First-principles data

Task: estimate the r²SCAN result for beryllium selenide (BeSe) (F-43m) (under (111)[1-10] shear, all other stress components relaxed) (remark: on a k-mesh that may miss the band edges).
Answer: calculated band gap at 36.8% shear strain 1.19 eV, calculated band gap at 38.5% shear strain 1.14 eV and calculated band gap at 39.4% shear strain 1.14 eV

Q: What does r2SCAN+rVV10 give for an O atom (in C2H3O2; bonded to C, and to Hf of the surface) of reacted acetic acid (split into C2H3O2 (on Hf) and H (on O)) on clean a-HfO2 slab (coverage 0.84 × 10¹⁴ cm⁻²) (remark: one small patch, and a learned potential made the glass; other products may be lower)?
A: The O-C bond distance is 1.31 Å, the O–Hf bond length to the surface is 2.01 Å and the Δz above the uppermost heavy atom of the adsorbate-free surface is 0.2 Å.

Q: What does LAK with a full core hole on r2SCAN geometries give for an O atom (neighbours Ga at 1.81 Å (which has 4 O), Zn at 1.88 Å (4 O), Zn at 1.95 Å (4 O)) in amorphous InGaZnO4 of low density (5.53 g/cm³) (defect-free, quenched sample 6, 1 eV broadening, energy scale calibrated to ZnO's measured peak) (remark: not checked against measurements; a learned potential made the glass)?
A: The X-ray absorption cross section at the single peak of the oxygen K edge is 1.11 Mb.

Q: What does rev-vdW-DF2 give for dissociation of adsorbed CH2N into HCN* and H* on the Ru/Si-terminated (110) surface of CsCl-type RuSi at an extra Si precoverage of 14.4 nm⁻² (cell cross-section 0.97 nm^2)?
A: The C-H bond length in the transition state (breaking bond) is 1.78 Å, the absolute value of the transition-state imaginary frequency, frozen slab is 856 1/cm, the Bader charge on the adsorbate in the transition state (net) is -2.44 e and the ZPE difference between transition state and initial state is -0.20 eV.

Task: estimate the PBEsol on HSE06 geometries result for Os at the Zr position (Os_Zr) in monoclinic zirconia (P21/c) (charge -3, spin 1/2, about C1 symmetry, nucleus: Zr with 7 O at 2.05 to 2.36 Å, 3.65 Å from the atom with the most spin) (remark: not checked against measurements; this charge is never the stable one).
Answer: e²qQ/h (⁹¹Zr) 28.5 MHz

Q: What does r²SCAN give for an In atom (bonded to 5 O; to 6 O without the defect; 2.73 Å from the defect) at an O vacancy holding two H (charge +2; as one H on metal and a hydroxyl; the missing O was bonded to 4 In; nearest metals In at 2.1 Å, In at 2.3 Å, In at 2.3 Å, In at 2.7 Å and Zn at 3.7 Å) in amorphous oxide of In and Zn in the atomic ratio 2:1 (remark: not checked against measurements; a learned potential made the glass; without the cell's charged background, about 0.2 eV higher per unit of positive charge; with the core hole its sign may differ)?
A: The In 1s XPS binding energy shift (initial-state approximation) referenced to the mean of all In sites in the defect-free film is 0.05 eV and the ΔEB(In 1s, initial state) with respect to the same site in the defect-free cell is 0.03 eV.

Task: estimate the PBE0-D3(BJ)/SMD//B3LYP-D4 result for aqueous Mo-O scission with HF2⁻ as the etching species (MoO2(OH)-OMoO2OH cluster for MoO3) (4 extra explicit H2O, [etchant] = 1 M, incoming ligand coordinates to the metal first) (remark: this method missed its lab check; includes the metal's uptake of water; the metal may hold too few waters; forms with a further bridge, which can be much lower, were left out).
Answer: Gibbs free energy of association of the separated reactants into the reactant complex at 25 °C -33.7 kJ mol⁻¹, first transition-state free energy referenced to the reactants at infinite separation (molybdenum–fluorine bond formation, 25 °C) -14.5 kJ mol⁻¹, Gibbs free energy at 25 °C of intermediate Int1 (after the metal binds a new ligand other than water, before bond cleavage) referenced to the infinitely separated reactants -40.3 kJ mol⁻¹, ΔG‡ of TS2 (Mo–F bond making with H transfer, 25 °C) measured from the separated reactants -19.6 kJ mol⁻¹, ΔG of the second intermediate vs. separated reactants (bond intact, new ligand other than H2O on the metal, 25 °C) -31.2 kJ mol⁻¹ and G(TS3, H transfer) − G(isolated reactants) at 25 °C -29.8 kJ mol⁻¹

Task: estimate the harmonic transition-state theory on optB88-vdW//rev-vdW-DF2 result for the reaction CH2C* → CH2* + C* on Al-terminated D023-ZrAl3(110) (remark: the same calculation in rev-vdW-DF2 missed its lab check on barriers).
Answer: log10 of the rate constant of the forward reaction in s⁻¹ at 200 °C -3.3, log10 of the rate constant of the forward reaction in s⁻¹ at 300 °C -0.4, log10 of the rate constant of the forward reaction in s⁻¹ at 400 °C 1.6 and log10(k_rev/s⁻¹) at 300 °C, per site at unit coverages -0.8

Q: What does rev-vdW-DF2 give for SiF3N(CH3)2/Ti5Si3(0001) with mixed Si/Ti termination (remark: this method missed its lab check on binding energies; the program warned about an electronic state)?
A: The Gibbs free energy change on adsorption (harmonic) at 200 °C and 10 Pa is -0.63 eV, the Gibbs free energy change on adsorption (harmonic) at 300 °C and 10 Pa is -0.33 eV and the Gibbs free energy change on adsorption (harmonic) at 400 °C and 10 Pa is -0.04 eV.

Task: estimate the rev-vdW-DF2 on r2SCAN+rVV10 geometries result for one triplet O2 molecule in amorphous Sc2O3 network (most stable location in one simulation box, center-to-nearest-atom distance in undisturbed glass: 2.09 Å, shortest O···O contact: 2.22 Å) (remark: not checked against measurements; a learned potential made the glass; the search can miss sites where the gas takes an electron or reacts; the gas is partly an ion, which semilocal DFT favours; some of the gas's spin passes to the glass).
Answer: solution energy E_sol (gas-phase reference, negative = bound) 1.34 eV

Q: What does r²SCAN give for Mo migration by the interstitial mechanism in theta-Al2O3 (C2/m) (path: the lowest for long-range travel along one line, charge +2) (remark: a rival form or path lies close; the supercell may bias an open shell's anisotropy; not checked against measurements)?
A: The Em(ΔV/V0 = -1.5%, hydrostatic strain) is 0.902 eV, the Em(ΔV/V0 = +1.5%, hydrostatic strain) is 0.796 eV, the migration barrier Em (ε_biaxial = +2%, (001) plane) is 0.139 eV, the activation energy for migration with uniaxial stress along [100] giving -1% strain is 0.999 eV and the activation energy for migration with uniaxial stress along [100] giving +1% strain is 0.712 eV.

Task: estimate the r2SCAN+rVV10 on rev-vdW-DF2 geometries result for an ordered monolayer of the carboxylic acid C9H18O2 (R-COOH → RCOO* + ½ H2, R = octyl) on adsorbate-free Nb(110) surface (packing density 5.21 molecules/nm², 2 per supercell) (remark: this kind of calculation missed its lab check; such changes were mostly too negative; a carboxylate has bent over, and binds through its carbon too).
Answer: ΔWF upon coating -1.29 eV

Task: estimate the ωB97M-V/SMD//B3LYP-D4 result for the first transition state in the aqueous cleavage of the Ge-S bond of Ge(OH)3-SGeH3 (a cluster model of sulfur-passivated germanium) by HF (3 further explicit waters, etchant at 1 mol/L, associative path; at this point: Ge-F forms and H transfer).
Answer: Ge–S(leaving group) Wiberg bond index 0.92, IAO charge on the central Ge atom 1.52 e, IAO partial charge of the leaving sulfur atom -0.45 e and Wiberg bond index of the forming Ge–F bond 0.14

Q: What does r2SCAN+rVV10 give for a Pca2_1 ZrO2 (111) slab in vacuum (6 cation layers) (polar axis c, OH⁻ and H⁺ added on the positive and negative faces (1 × each), co-doped 2 Gd for Zr and 1 O vacancy per 46 Å² cell, dopants in the negative face's top cation layer) (remark: not checked against measurements; includes a lasting rearrangement of the host)?
A: The mean effective co-ordination number of gadolinium is 6.0, the average Gd bond length is 2.301 Å, the average Bader charge on the gadolinium atoms is 2.12 e, the shortest interatomic distance d(Gd–Gd) is 3.59 Å, the shortest Gd–V_O distance is 2.04 Å and the average bond vector change in regions remote from the dopants is 0.00 Å.

Task: estimate the r²SCAN result for C replacing Si near the SiO2/4H-SiC interfaces on both polar faces (model 3) (1.6 Å into the 4H-SiC from interface 2, the C face, (000-1), of 4H-SiC against SiO2, at a site bonded to 4 C, Fermi level at the VBM of 4H-SiC, against graphite and Si) (remark: one site in one model; not checked against measurements).
Answer: formation energy (q = +2) 2.03 eV, formation energy (q = +1) 1.77 eV, formation energy (q = 0) 1.76 eV and formation energy (q = -1) 4.84 eV

Q: What does LAK on r2SCAN geometries give for an In atom (bonded to 5 O; 2.82 Å from the defect) at interstitial H (charge -1; as a hydroxyl; nearest metals Ga at 2.4 Å, Zn at 2.5 Å, Ga at 2.8 Å, In at 2.8 Å and Zn at 3.0 Å) in amorphous 1:4:1 indium-gallium-zinc oxide (remark: such values missed their lab check, which had only other elements; a learned potential made the glass; metals trap two of the electrons, and in HSE06 such forms are almost never as stable as charge +1)?
A: The ¹¹⁵In NQCC (C_Q) is -140 MHz.